DFT results

Within DD-PBE0 on HSE06 geometries, chlorine substituting for oxygen adjacent to nitrogen substituting for oxygen in corundum (Al2O3) (charge +1, spin 1/2, about C1 symmetry, nucleus: Al with 4 O at 1.75 to 2.13 Å, 1 N at 2.02 Å and 1 Cl at 2.15 Å, 2.02 Å from the atom with the most spin) (remark: the isotropic part lacks core polarization) is found to have a ²⁷Al isotropic hyperfine coupling constant of 1.48 MHz and an axial part b of the aluminum-27 hyperfine interaction (A∥ = A_iso + 2b) of 2.92 MHz.